Simulation summary

crystal, space group, theory, result
C₈H₄O₆U, C2/c, r²SCAN+rVV10, density of states effective mass for electrons 42 m_e; effective density of states at the conduction band edge at room temperature 6.7e+21 cm^-3; energy offset of the second conduction band from the first 0.00 eV; valence-band hole effective mass 2.0 m_e; mh* (DOS) 2.6 m_e; NV (300 K) 1.1e+20 cm^-3
Pt₂Li₅Si, P4̄m2, r²SCAN, ρλ along the worst axis 22.9 ×10⁻¹⁶ Ω m²
filled skutterudite Fe₄CeSb₁₂, -, r²SCAN, minimum Fe–Sb interatomic distance 2.55 Å; minimum Ce–Sb interatomic distance 3.40 Å
Y4GeTe2S, P2/m, r²SCAN+rVV10, plasma energy 3.37 eV; root mean square (RMS) electron velocity on the Fermi surface 5.70 ×10⁵ m/s; λ × ρ0 26.1 ×10⁻¹⁶ Ω m²; minimum plasma frequency 2.45 eV; largest principal plasma frequency 4.03 eV; ρλ along the most favorable axis 19.3 ×10⁻¹⁶ Ω m²
PdNiF₅, P1̄, r²SCAN+U, elastic constant C44 27.7 GPa; elastic constant C55 37.1 GPa; elastic constant C66 17.8 GPa; elastic constant C14 13.1 GPa; elastic constant C15 13.4 GPa; elastic constant C16 13.2 GPa
Pd₄NiCr, C2/m, r²SCAN, net magnetization 0.23 μB per atom
AlZnAg₂Ba, Imm2, r²SCAN, minimum Ag–Zn interatomic distance 2.62 Å; minimum Zn–Al interatomic distance 2.69 Å; minimum Ag–Al interatomic distance 2.72 Å; minimum Ba–Ag interatomic distance 3.49 Å
ordered AgGa₀.₂₅Al₀.₇₅, C2/m, r²SCAN, Ag 4d PDOS at EF (states/eV/Ag atom) 0.063; Ga 4s PDOS at EF (states/eV/Ga atom) 0.13; Ga 4p PDOS at EF (states/eV/Ga atom) 0.32; Al 3p PDOS at EF (states/eV/Al atom) 0.29
SnIrRhLaP, P4/nmm, r²SCAN, g(EF) 0.36 per eV per atom
RuNdBa₂O₆, C2/m, r²SCAN, modulus of the ruthenium nuclear quadrupole coupling e²Qq/h 2.90 MHz; maximum ruthenium nuclear quadrupole resonance (NQR) frequency 0.869 MHz
Cu₂YTe₃, C2/m, r²SCAN+rVV10, bulk elastic modulus 38 GPa
Ni₂LaCa₂, C2/c, r²SCAN, elastic constant C46 -2.6 GPa